- La3Y2Sn3 [P63/mcm]: DFT (r2SCAN) 5d orbital population per La atom (occupied states) 2.1, occupied La 5d band centre relative to EF -1.55 eV, 4f orbital population per La atom (occupied states) 0.1, occupied La 4f band centre relative to EF -1.30 eV, 4d orbital population per Y atom (occupied states) 1.9, occupied Y 4d band centre relative to EF -1.67 eV
- Sc4Mo2Ga3C3 [C2/c]: DFT (r2SCAN) 3d orbital population per Sc atom (occupied states) 1.8, occupied Sc 3d band centre relative to EF -2.32 eV, 4d orbital population per Mo atom (occupied states) 5.1, occupied Mo 4d band centre relative to EF -2.99 eV, 4s orbital population per Ga atom (occupied states) 1.2, occupied Ga 4s band centre relative to EF -6.11 eV
- TbFe2Ge2 [I4/mmm]: DFT (r2SCAN) 4p orbital population per Ge atom (occupied states) 3.2, occupied Ge 4p band centre relative to EF -3.38 eV
- BiTi8O7 [Cmmm]: DFT (r2SCAN) 2p orbital population per O atom (occupied states) 4.9, occupied O 2p band centre relative to EF -6.73 eV